Computed values

compound; space group; case; method; remark; result
4H-CSi; -; C self-interstitial complexed with F in an interstitial position, charge-state-specific ground-state geometry; DD-r2SCAN; "the spin is unsure; not checked against measurements"; "trace of the relaxation volume tensor for q = -1, EF at the VBM 17.5 Å3; relaxation volume for q = -1, EF at the CBM 17.0 Å3; rate of change of the formation energy with equibiaxial tensile strain in (001), charge -1, Fermi level at the top of the valence band -481 meV/%; strain sensitivity of the defect formation energy under [100] uniaxial tensile stress, signed minimum over orientations (q = -1, Fermi level at VBM) -298 meV/%; maximum strain derivative of the defect formation energy over orientations, uniaxial tension along [100], charge state -1, Fermi level at the VBM -139 meV/%"
cubic W; Im-3m; Ar in an interstitial position, energetically preferred site, Ar with 4 neighboring W; r2SCAN; rough, from a coarse k-mesh; relaxation volume 21.0 Å3
ordered Hf0.5Zr0.5O2; Pc; substitutional N on the O site complexed with substitutional W on the Hf site, ordered alloy, ground-state structure in each charge state; DD-r2SCAN; not checked against measurements; "trace of the relaxation volume tensor for q = +1, EF at the VBM -2.8 Å3; relaxation volume for q = +1, EF at the CBM -0.7 Å3; rate of change of the formation energy with equibiaxial tensile strain in (001), charge +1, Fermi level at the top of the valence band 41 meV/%; strain derivative of the defect formation energy under uniaxial tension along [100], charge state +1, Fermi level at the VBM -26 meV/%"
3C-GaP; -; Mo in an interstitial position, lowest-energy state along the hop path; HSE06; not checked against measurements; defect relaxation volume for q = 0 6.0 Å3
MoN; Pnma; F trapped at a vacancy of Mo, F next to 2 Mo and 3 N, host N displaced off the lattice sites; r2SCAN; rough, from a coarse k-mesh; relaxation volume 3.8 Å3
monoclinic HfO2; P21/c; Y on Hf's site next to interstitial Cu, in its lowest form at each charge; DD-r2SCAN; not checked against measurements; "trace of the relaxation volume tensor for q = +2, EF at the VBM 13.5 Å3; relaxation volume for q = +2, EF at the CBM 16.0 Å3; rate of change of the formation energy with equibiaxial tensile strain in (001), charge +2, Fermi level at the top of the valence band -269 meV/%; strain derivative of the defect formation energy under uniaxial tension along [100], charge state +2, Fermi level at the VBM -105 meV/%"
Si2N2O; Cmc21; B on Si's site next to N on O's site, in its lowest form at each charge; DD-r2SCAN; not checked against measurements; "trace of the relaxation volume tensor for q = +1, EF at the VBM -2.6 Å3; relaxation volume for q = +1, EF at the CBM 7.6 Å3"
corundum (Al2O3); -; substitutional Hf on the Al site complexed with substitutional Zr on the Al site, charge-state-specific ground-state geometry; r2SCAN; not checked against measurements; "defect relaxation volume for q = 0 22.6 Å3; dE_f/dε for biaxial strain in the (001) plane, tension positive, q = 0 -714 meV/%; formation energy change per unit tensile strain under [100] uniaxial stress, defect charge 0 -252 meV/%"
monoclinic O2Zr; -; substitutional Si on the Zr site complexed with substitutional Si on the Zr site, charge-state-specific ground-state geometry; r2SCAN; not checked against measurements; "defect relaxation volume for q = 0 -6.6 Å3; dE_f/dε for biaxial strain in the (001) plane, tension positive, q = 0 390 meV/%; formation energy change per unit tensile strain under [100] uniaxial stress, defect charge 0 115 meV/%"
zinc-blende AsGa; -; substitutional Cu on the Ga site complexed with substitutional N on the As site, charge-state-specific ground-state geometry; DD-r2SCAN; -; "trace of the relaxation volume tensor for q = -2, EF at the VBM -32.8 Å3; relaxation volume for q = -2, EF at the CBM -69.1 Å3; rate of change of the formation energy with equibiaxial tensile strain in (001), charge -2, Fermi level at the top of the valence band 175 meV/%; strain sensitivity of the defect formation energy under [110] uniaxial tensile stress, signed minimum over orientations (q = -2, Fermi level at VBM) 79 meV/%; maximum strain derivative of the defect formation energy over orientations, uniaxial tension along [110], charge state -2, Fermi level at the VBM 94 meV/%"
wurtzite GaN; -; substitutional Ca on the Ga site complexed with substitutional Cd on the Ga site, charge-state-specific ground-state geometry; DD-r2SCAN; "the spin is unsure; not checked against measurements"; "trace of the relaxation volume tensor for q = +1, EF at the VBM 20.1 Å3; relaxation volume for q = +1, EF at the CBM 26.2 Å3; rate of change of the formation energy with equibiaxial tensile strain in (001), charge +1, Fermi level at the top of the valence band -469 meV/%; strain sensitivity of the defect formation energy under [100] uniaxial tensile stress, signed minimum over orientations (q = +1, Fermi level at VBM) -181 meV/%; maximum strain derivative of the defect formation energy over orientations, uniaxial tension along [100], charge state +1, Fermi level at the VBM -117 meV/%"
quartz-type GeO2; -; Sn in an interstitial position, lowest-energy state along the hop path; PBEsol; not checked against measurements; "trace of the relaxation volume tensor for q = +2, EF at the VBM 27.8 Å3; relaxation volume for q = +2, EF at the CBM 37.8 Å3"